Calculated properties

With rev-vdW-DF2, we obtain for atomic I adsorbed on Al/Cu-terminated θ-CuAl2(101) a minimum bond length from adsorbed-species iodine to surface aluminum of 2.63 Å and a minimum bond length from adsorbed-species iodine to surface copper of 2.74 Å.